First-principles data

[DFT (LDA)] CuAg (P-6m2), on the lattice of PdAg: density of states within about 0.2 eV of the Fermi level = 0.319 states/eV per atom, mean Fermi velocity = 11.18 10⁵ m/s
[r2SCAN+D3(BJ)] CaMgSi2Al (I-4m2): density of states within about 0.2 eV of the Fermi level = 0.362 states/eV per atom
[LAK] tantalum monoarsenide (TaAs) (R3m): density of states within about 0.2 eV of the Fermi level = 0.436 states/eV per atom, mean Fermi velocity = 3.163 10⁵ m/s
[hybrid DFT (HSE06)] Al7AuSr2 (P-4m2): density of states within about 0.2 eV of the Fermi level = 0.190 states/eV per atom
[DFT (r2SCAN)] PtNi2Si4 (R-3m): density of states within about 0.2 eV of the Fermi level = 0.256 states/eV per atom
[DFT (LDA)] SnGe2C (R3m), +2% biaxial strain in the (0001) plane: density of states within about 0.2 eV of the Fermi level = 0.068 states/eV per atom
[DFT (LDA)] ScNb2Zn6 (P6/mmm): density of states within about 0.2 eV of the Fermi level = 0.672 states/eV per atom
[DFT (r2SCAN)] In2NAs (Pmc21): density of states within about 0.2 eV of the Fermi level = 0.045 states/eV per atom